Calculated properties

AlIr2Mg2(100) surface (Immm, orthorhombic), 7.8 Å film by DFT (PBEsol) -> density of states within about 0.2 eV of the Fermi energy 0.676 states/eV per atom
Rh3MnHf4(110) surface (P4/mmm, tetragonal), 9.1 Å film by hybrid DFT (HSE06) -> density of states within about 0.2 eV of the Fermi energy 0.380 states/eV per atom
Ni2Sc3Mg(101) surface (P4/mmm, tetragonal), 9.1 Å film by hybrid DFT (HSE06) -> density of states within about 0.2 eV of the Fermi energy 0.606 states/eV per atom
ThSb (Pm-3m, cubic) by DFT (PBEsol) -> density of states within about 0.2 eV of the Fermi energy 0.976 states/eV per atom, average Fermi velocity 4.105 10⁵ m/s
Co2Ti2Y (I4/mmm, tetragonal) by DFT (LDA) -> density of states within about 0.2 eV of the Fermi energy 0.854 states/eV per atom
Sc7Y3(110) surface (C2/m, monoclinic), 9.0 Å film by DFT (PBEsol) -> density of states within about 0.2 eV of the Fermi energy 2.169 states/eV per atom
AuMg2Ba(001) surface (Cmcm, orthorhombic), 16.8 Å film by r2SCAN+SOC -> density of states within about 0.2 eV of the Fermi energy 0.529 states/eV per atom
WNb(010) surface (Amm2, orthorhombic), 9.6 Å film by DFT (PBEsol) -> density of states within about 0.2 eV of the Fermi energy 1.045 states/eV per atom
CuHf2Ge, (010)-oriented slab, about 8 Å thick (on the ordered crystal's own axes) by DFT (PBEsol) -> density of states within about 0.2 eV of the Fermi energy 0.749 states/eV per atom
TiNbC2 (P4/mmm), (110) surface, 8.8 Å film by DFT (r2SCAN) -> density of states within about 0.2 eV of the Fermi energy 0.243 states/eV per atom
GaCu2BaS4 (I-42m, tetragonal) by DFT (PBEsol) -> density of states within about 0.2 eV of the Fermi energy 0.454 states/eV per atom, Voigt–Reuss–Hill shear modulus 23.17 GPa, modulus of elasticity (Hill average) 62.28 GPa, elastic modulus C11 116.2 GPa, elastic modulus C12 75.06 GPa, elastic modulus C13 48.71 GPa
In3CuIr2Mg3(10-10) surface (P-62m, hexagonal), 19.8 Å film by DFT (PBEsol) (remark: doubtful) -> density of states within about 0.2 eV of the Fermi energy 0.411 states/eV per atom
CuCo(10-11) surface (R-3m, rhombohedral), 6.4 Å film by DFT (r2SCAN) -> density of states within about 0.2 eV of the Fermi energy 0.684 states/eV per atom, spin polarisation near the Fermi level -53.55 %, max. atomic spin moment ms 1.997 μB
TaRhCoZn (F-43m) by BLYP -> density of states within about 0.2 eV of the Fermi energy 0.712 states/eV per atom, average Fermi velocity 2.609 10⁵ m/s, spin polarisation near the Fermi level 24.30 %, max. atomic spin moment ms 0.562 μB
AlPtHf(10-10) surface (P-62m, hexagonal), 6.1 Å film by DFT (LDA) -> density of states within about 0.2 eV of the Fermi energy 0.993 states/eV per atom
AgMo3(010) surface (Cmmm, orthorhombic), 6.5 Å film by DFT (r2SCAN) -> density of states within about 0.2 eV of the Fermi energy 0.857 states/eV per atom
Pt6Cr2B (Fm-3m, cubic) by DFT (r2SCAN) (remark: doubtful) -> density of states within about 0.2 eV of the Fermi energy 0.792 states/eV per atom
MnCaAsH(100) surface (P4/nmm, tetragonal), 3.8 Å film by hybrid DFT (HSE06) -> density of states within about 0.2 eV of the Fermi energy 0.182 states/eV per atom, spin polarisation near the Fermi level 40.44 %, max. atomic spin moment ms 3.660 μB
Ti6C2N(100) surface (P42/mnm, tetragonal), 5.0 Å film by DFT (LDA) -> density of states within about 0.2 eV of the Fermi energy 1.271 states/eV per atom
CmO2(110) surface (Fm-3m, cubic), 9.5 Å film by LDA+U (remark: doubtful) -> density of states within about 0.2 eV of the Fermi energy 0.657 states/eV per atom, spin polarisation near the Fermi level 100 %
Pt3Ni5 (P4/mmm), (110) surface, 7.5 Å film by hybrid DFT (HSE06) -> density of states within about 0.2 eV of the Fermi energy 0.318 states/eV per atom, spin polarisation near the Fermi level -4.75 %, max. atomic spin moment ms 1.365 μB
WB2 (R-3m, rhombohedral) by DFT (r2SCAN) -> density of states within about 0.2 eV of the Fermi energy 0.125 states/eV per atom
Al3Ga2Ag(010) surface (C2/m, monoclinic), 4.3 Å film by DFT (r2SCAN) (remark: doubtful) -> density of states within about 0.2 eV of the Fermi energy 0.397 states/eV per atom
BiLa3Se2(10-10) surface (P-3m1, trigonal), 11.4 Å film by DFT (r2SCAN) -> density of states within about 0.2 eV of the Fermi energy 0.589 states/eV per atom
Au3Sc(001) surface (Pmmn, orthorhombic), 5.0 Å film by DFT (PBEsol) (remark: doubtful) -> density of states within about 0.2 eV of the Fermi energy 0.503 states/eV per atom
MoNb11(010) surface (Cmmm, orthorhombic), 13.8 Å film by DFT (PBEsol) -> density of states within about 0.2 eV of the Fermi energy 1.308 states/eV per atom
PdIrNb2(110) surface (P4/mmm, tetragonal), 6.0 Å film by r2SCAN+rVV10 -> density of states within about 0.2 eV of the Fermi energy 0.779 states/eV per atom
CoTi, (001)-oriented slab, about 8 Å thick, with Ir for the outermost Co by HSE12 -> density of states within about 0.2 eV of the Fermi energy 0.320 states/eV per atom
CuSr2Ba(11-20) surface (R-3m, rhombohedral), 8.7 Å film by DFT (r2SCAN) -> density of states within about 0.2 eV of the Fermi energy 1.343 states/eV per atom
Pt2Te (P63/mmc, hexagonal) by DFT (PBEsol) -> density of states within about 0.2 eV of the Fermi energy 0.468 states/eV per atom
YSc2Te4, (001) film, about 13 Å thick (on the ordered crystal's own axes), with S for the outermost Te by DFT (PBEsol) -> density of states within about 0.2 eV of the Fermi energy 0.578 states/eV per atom
NbCoGe (P63mc), (11-20) surface, 6.0 Å film by DFT (LDA) -> density of states within about 0.2 eV of the Fermi energy 1.027 states/eV per atom, spin polarisation near the Fermi level -18.04 %, max. atomic spin moment ms 0.812 μB